{"formula": "rhombohedral MgGeO3", "sg": "R3", "case": "R3 ordering, 62% unlike pairs", "measured": "MgGeO3 (phase not stated): formation enthalpy = -1208.3 kJ/mol (298 K)", "xc": "DFT (r2SCAN)", "formation energy [eV/atom]": -2.28}
{"formula": "trigonal W3TaS7Se", "sg": "P3m1", "xc": "DFT (r2SCAN)", "density of states within about 0.4 eV of the Fermi level [states/eV per atom]": 0.184}
{"formula": "cubic SiH4", "sg": "I-43m", "xc": "mBJ", "median energy of the optical transitions [eV]": 11.47}
{"formula": "tetragonal RuCoCaGe2", "sg": "I-4m2", "xc": "MACE-MPA-0 (machine-learned potential)", "bulk modulus [GPa]": 93}
{"formula": "tetragonal Al2MoTi3", "sg": "P4/mmm", "xc": "LAK", "volume [Å³/atom]": 16.6}
{"formula": "Y3ScO6", "sg": "R-3", "case": "+2.25% biaxial strain in the (10-10) plane, other dimensions held", "xc": "DD-r²SCANH", "calculated smallest direct gap [eV]": 6.886}
{"formula": "trigonal VNbBr6", "sg": "P-31m", "xc": "r²SCAN+SOC", "calculated band gap [eV]": 0.23}
{"formula": "rhombohedral Ga2MnBa2O6", "sg": "R-3m", "xc": "SevenNet-l3i5 (machine-learned potential)", "remark": "without LO-TO splitting", "highest zone-center phonon frequency [cm-1]": 712}
{"formula": "orthorhombic Al6PSb5", "sg": "Pmmm", "xc": "SCAN+rVV10", "calculated band gap [eV]": 0.00}
{"formula": "rhombohedral GaMnPdBa", "sg": "R3m", "xc": "DFT-PBEsol", "density of states within about 0.2 eV of the Fermi level [states/eV per atom]": 0.795, "mean Fermi velocity [10⁵ m/s]": 2.444, "spin polarisation near the Fermi level [%]": -40.36, "shear modulus (Hill average) [GPa]": 23.15, "Young's modulus (Hill average) [GPa]": 60.31, "elastic constant C11 [GPa]": 127.8}
{"formula": "1T-VTe2", "case": "under biaxial strain of +3% in the (0001) plane", "xc": "DFT (LDA)", "calculated band gap [eV]": 0.00}
{"formula": "trigonal TaZrSe4", "sg": "P-3m1", "xc": "DFT (r2SCAN)", "density of states within about 0.2 eV of the Fermi level [states/eV per atom]": 0.416}